Computed values

We ran PBEsol ΔSCF on r2SCAN+rVV10 geometries on a surface Ta atom (bonded to 10 Ta, and to 2 F of the adsorbate; 0.1 Å above the adsorbate-free surface's top heavy atom; one of 3 alike) beside reacted SF6 (split into FS (on Ta) and 5 × F (on Ta)) on bare (110)-oriented tantalum surface (adsorbed at an areal density of 0.81/nm²) (remark: its lab check passed, but had no case like this; other products may be lower) and found that its BE(Ta 4f7/2) relative to the Fermi edge with single-line experimental calibration is 22.34 eV and its Ta 4f7/2 core-level shift with respect to the substrate line is 0.78 eV.